Simulation summary

LDA (VWN) predicts that Au$_5$Ta (C2/m, monoclinic) ((001) plane strained biaxially by +3%, remaining dimensions unchanged) has a density of states within about 0.2 eV of the Fermi level of 0.487 states/eV per atom.

PET-OMat-S (machine-learned potential) gives KAg3TiSe4 (P-43m) a lowest optical phonon at the zone centre (negative if imaginary) of 35.51 cm⁻¹.

LDA+U gives CuGa2AsSeS (C2221) a hole mass (harmonic mean over directions) of 0.147 m_e and an energy of mixing from CuGa2AsSe2 and CuGa2AsS2 in the I-4m2 structure of -0.662 meV/atom.

MS0 gives Sn$_2$TeSe$_6$ (P$\bar{3}$1m, trigonal) (remark: doubtful: it includes the strain energy of another functional's geometry) a formation energy of -0.21 eV per atom.

DFT (PBEsol) predicts that NbCu$_3$Se$_3$Te (R3m, rhombohedral) has an elastic constant C13 of 27.48 GPa, an elastic constant C33 of 72.07 GPa, an elastic constant C44 of 30.30 GPa, a Poisson's ratio (Hill average) of 0.237, a longitudinal speed of sound in a polycrystal of 3.536 km/s and a transverse speed of sound in a polycrystal of 2.075 km/s.

optB88-vdW gives Ge$_3$Sn$_3$S$_2$Se$_4$ (P$\bar{3}$m1, trigonal) a calculated band gap of 0.00 eV.

PBEsol+DMFT predicts that YRu2Ga2B (P4/mmm) has a largest lasting moment of a d shell in the paramagnet of 0.072 μB, a largest instantaneous moment of a d shell of 1.467 μB and a mass enhancement of the quasiparticles of 1.083.

DFT (PBEsol) predicts that Sn$_2$Si$_3$Ge$_5$ (R3m, rhombohedral) has a shear modulus (Hill average) of 38.92 GPa, a Young's modulus (Hill average) of 97.24 GPa, an elastic constant C11 of 116.5 GPa, an elastic constant C12 of 40.88 GPa, an elastic constant C13 of 32.59 GPa and an elastic constant C33 of 137.2 GPa.

TM predicts that beta′-Cu$_4$Ti has a volume of 12.2 Å³ per atom.

DFT (PBEsol) predicts that SrSnV2O8 (P-3m1) has a bulk modulus of 76 GPa.

DFT (PBEsol) gives GaVO$_4$ (gallium orthovanadate) (C2/m, monoclinic) a shear modulus (Hill average) of 61.30 GPa, a Young's modulus (Hill average) of 163.0 GPa, a Poisson's ratio (Hill average) of 0.329, a longitudinal speed of sound in a polycrystal of 7.301 km/s and a transverse speed of sound in a polycrystal of 3.683 km/s.

r2SCANh predicts that Mg2Hg2Se3Te (R3m) (-2% biaxial strain in the (11-20) plane) has a volume of 28.7 Å³ per atom.

DFT (PBEsol) gives AuLaO$_3$ (Ama2, orthorhombic) (remark: doubtful) a mean electron effective mass of 2.71 electron masses.

DFT (r2SCAN) gives Ga$_2$MgTe$_4$ (P$\bar{4}$2m, tetragonal) a lattice constant a of 5.991 Å, a lattice constant c of 6.332 Å, a density of 4.925 g/cm³ and a mean distance to the nearest neighbour of 2.674 Å.

DFT (PBEsol) gives ZrS (zirconium monosulfide) (I4$_1$md, tetragonal) a lowest optical phonon at the zone centre (negative if imaginary) of 165.6 cm⁻¹.

HISS gives In3AlN3Sb (P3m1) a density of states within about 0.2 eV of the Fermi level of 0.120 states/eV per atom, a shear modulus (Hill average) of 40.78 GPa, a Young's modulus (Hill average) of 109.1 GPa, an elastic constant C11 of 168.8 GPa, an elastic constant C12 of 93.96 GPa and an elastic constant C13 of 73.78 GPa.

PET-OMAD-S (machine-learned potential) gives ScMgS$_2$ (R$\bar{3}$m, rhombohedral) a bulk modulus of 88 GPa.

DFT (PBEsol) gives MgB$_2$C$_2$ (Pnnm, orthorhombic) a formation energy of -0.15 eV per atom.

hybrid DFT (HSE06) predicts that Pb$_3$Ge$_2$SeTe$_4$ (R3m, rhombohedral) (in the unit cell of Pb$_3$Sn$_2$SeTe$_4$) has a calculated band gap of 1.12 eV.

PET-OMat-S+D3(BJ) (machine-learned potential) gives AlRbSi (P6$_3$/mmc, hexagonal) (remark: without LO-TO splitting) a highest zone-center phonon frequency of 435 cm⁻¹.

MACE-MPA-0 (machine-learned potential) predicts that CdAg$_2$Se$_4$ (I4$_1$/a, tetragonal) (P = 8 GPa) has a lowest optical phonon at the zone centre (negative if imaginary) of -26.34 cm⁻¹.

PET-OMat-S (machine-learned potential) gives Pt3Rh (P63/mmc) a formation energy of 0.05 eV per atom.

MEAM (force field) gives D022 Ni$_3$V (biaxial ε$_∥$ = -1.5%, (001) plane) an energy relative to the unstrained cell of 6.651 meV/atom and a mean in-plane stress, positive in tension of -6.243 GPa.

DFT (LDA) predicts that Mg4GeSn (R-3m) has a bulk modulus of 51 GPa.